Computed values

potassium vanadium selenide KVSe<sub>2</sub> (C2/c), (001) surface plane, 7.8 Å thick layer
functional: GGA-PBEsol
valence band maximum below the vacuum level: 4.05 eV

stishovite (silica), (100) surface plane, 10.6 Å thick layer
functional: LDA
valence band maximum below the vacuum level: 9.06 eV
measured: SiO2 (amorphous): ionisation energy = 9.4 eV